{"compound": "ordered Mg₀.₅Zn₀.₅Se", "space_group": "No. 115", "system": "interstitial As atom, ordered phase of the alloy", "method": "DD-RSH-CAM", "remark": "the guest may have taken a host atom's site", "d_NN(As–Se) at q = +3 [Å]": 2.39, "d_NN(As–Se) at q = +2 [Å]": 2.40}